First-principles data

Calculations on the reaction Al(CH3CH(CH2)CH3)2(hfac)* → Al(CH3CH(CH2)CH3)(hfac)* + CH3CH(CH2)CH3* on Al/Cu-terminated θ-CuAl2(101) (hfac: hexafluoroacetylacetonate) with optB88-vdW//rev-vdW-DF2 (remark: the same calculation in rev-vdW-DF2 missed its lab check; the barrier may be far too high, as the top wasn't joined to the reactant; no saddle, as the path falls straight to the products; further bonds break past the saddle) yield an apparent barrier along the proposed path, referenced to the gas-phase reactant of -1.78 eV. Calculations on the reaction RuF5* → RuF4* + F* on Ru/Si-terminated CsCl-type RuSi(110) precovered with 4.1 I per nm² (0.97 nm² cell) with RPBE//rev-vdW-DF2 (remark: the layer rearranges into a higher form than its reference, and a lower one may exist; no saddle, as the path falls straight to the products) yield an apparent barrier along the proposed path, referenced to the gas-phase reactant of -0.97 eV. Calculations on SiH₂I₂* → SiHI₂* + H* on Br-precovered, Si-terminated TaSi₂(101̄2) (7.9 Br/nm²) (A = 1.53 nm²) with rev-vdW-DF2 (remark: this method missed its lab check on clean surfaces' barriers; the layer has a lower arrangement that the search missed; the surface itself rearranges; the layer rearranges into a higher form than its reference, and a lower one may exist; may include a further rebuilding of the surface; the barrier may be far too high, as the top wasn't joined to the reactant; no saddle, as the path falls straight to the products) yield an apparent barrier along the proposed path, referenced to the gas-phase reactant of 1.63 eV. With RPBE//rev-vdW-DF2, we obtain for the reaction SiH4* → SiH3* + H* on Si-terminated MnP-type RhSi(011) (axes b < a < c) precovered with 4.4 PF3 per nm² (A = 1.58 nm²) (remark: any barrier to entering the layer is left out; no saddle was found on the path) an apparent barrier along the proposed path, referenced to the gas-phase reactant of 0.64 eV. With r2SCAN+rVV10//rev-vdW-DF2, we obtain for the reaction Rh(MeCp)(chd)* → Rh(chd)* + (MeCp)* on Rh(211) precovered with 1.7 (MeCp) per nm² (1.78 nm² cell, chd: 1,3-cyclohexadiene) (remark: the same calculation in rev-vdW-DF2 missed its lab check on clean surfaces' barriers; the layer has a lower arrangement that the search missed; the barrier may be far too high, as the top wasn't joined to the reactant; no saddle, as the path falls straight to the products; the slab's lower magnetic state isn't used) an apparent barrier along the proposed path, referenced to the gas-phase reactant of -2.77 eV. Calculations on the reaction Al(CH3)3* → Al(CH3)2* + CH3* on Al/Co-terminated CoAl(110) precovered with 3.3 PF3 per nm² (0.91 nm² cell) with rev-vdW-DF2 (remark: this method missed its lab check on clean surfaces' barriers; no saddle, as the path falls straight to the products; DFT didn't follow the whole path) yield an apparent barrier along the proposed path, referenced to the gas-phase reactant of -0.70 eV. Calculations on AlI₃* → AlI₂* + I* on Al/Ni-terminated NiAl(110) with 3.0 Me-amd per nm² (1.64 nm² cell, Me-amd: N,N'-dimethylacetamidinate) with optB88-vdW//rev-vdW-DF2 (remark: the same calculation in rev-vdW-DF2 missed its lab check on clean surfaces' barriers; any barrier to entering the layer is left out; no saddle, as the path falls straight to the products) yield an apparent barrier along the proposed path, referenced to the gas-phase reactant of -0.34 eV. With r2SCAN+rVV10//rev-vdW-DF2, we obtain for the reaction Ru(cod)(CO)3* → Ru(cod)(CO)2* + CO* on Ru(0001) precovered with 1.3 cod per nm² (1.59 nm² cell, cod: 1,5-cyclooctadiene) (remark: the same calculation in rev-vdW-DF2 missed its lab check on clean surfaces' barriers; no saddle, as the path falls straight to the products) an apparent barrier along the proposed path, referenced to the gas-phase reactant of -4.75 eV. Calculations on the TaI₅* → TaI₄* + I* step on Al₃Ta(110) with Al termination and 5.7 I per nm² preadsorbed (A = 1.4 nm²) with optB88-vdW//rev-vdW-DF2 (remark: the same calculation in rev-vdW-DF2 missed its lab check on clean surfaces' barriers; the layer rearranges into a higher form than its reference, and a lower one may exist; any barrier to entering the layer is left out; no saddle was found on the path) yield an apparent barrier along the proposed path, referenced to the gas-phase reactant of -0.30 eV. With r2SCAN+rVV10//rev-vdW-DF2, we obtain for the reaction Ir(acac)(CO)2* → Ir(CO)2* + acac* on Ir(111) precovered with 11.2 Al per nm² (1.61 nm² cell, acac: acetylacetonate) (remark: the same calculation in rev-vdW-DF2 missed its lab check on clean surfaces' barriers; the surface itself rearranges; the layer rearranges into a higher form than its reference, and a lower one may exist; the search may have missed a lower arrangement of the layer; no saddle was found on the path) an apparent barrier along the proposed path, referenced to the gas-phase reactant of -4.30 eV. With optB88-vdW//rev-vdW-DF2, we obtain for the breakup of surface-bound SiHI₃ into an adsorbed SiHI₂ fragment and one iodine adatom on the scandium/silicon-terminated (010) face of ScSi (c the shortest axis, b the longest) (remark: the same calculation in rev-vdW-DF2 missed its lab check; it probably has a faster way to split; no saddle, as the path falls straight to the products; a reactant or product has no intact minimum) an apparent barrier along the proposed path, referenced to the gas-phase reactant of -4.42 eV.